First-principles data

At the r²SCAN level, the neutral O vacancy in tetragonal CuRh2O4 shows a net moment change per monovacancy (ΔM_vac) of -0.05 μB.